First-principles data

compound  symmetry  theory  result
Mg₄HgSTe₄  R3m  DFT-PBEsol  c13 27.32 GPa; c33 64.81 GPa; c44 10.71 GPa; νH 0.356; aggregate compressional wave velocity VP 3.554 km/s; polycrystalline transverse sound velocity 1.681 km/s
K2NaP  F-43m  DFT (LDA)  E_form -0.35 eV per atom